DFT results

- C6H4BaN2O5 in P-1, triclinic: r2SCAN+rVV10 calculated least direct gap slope with log volume 2.08 eV, hydrostatic bulk modulus 25.0 GPa
- Hf10Ge7 in P-31m, trigonal: r2SCAN electrons per atom (filled shells, Hf 5d) 3.1, band centre from the Fermi level (filled shells, Hf 5d) -2.14 eV, electrons per atom (filled shells, Ge 4s) 1.3, band centre from the Fermi level (filled shells, Ge 4s) -9.12 eV, electrons per atom (filled shells, Ge 4p) 3.0, band centre from the Fermi level (filled shells, Ge 4p) -3.06 eV
- Bi3Mn2Sb3O14 in R-3m, rhombohedral: r2SCAN+U shear modulus 80.7 GPa, Young's modulus 208 GPa, Poisson ratio 0.29, density 7.68 g/cm³, hydrostatic bulk modulus 167 GPa, universal anisotropy index 0.06
- Fr2PtF6 in P-3m1, trigonal: r2SCAN energy above hull 0.0 meV/atom, density 7.01 g/cm³, formation energy with spin-orbit coupling -2.379 eV/atom